DFT results

Formula  Case  Method  Theoretical energy gap [eV]
cubic perovskite caesium cadmium fluoride  on the lattice of CsHgF3  PBE+SOC  3.18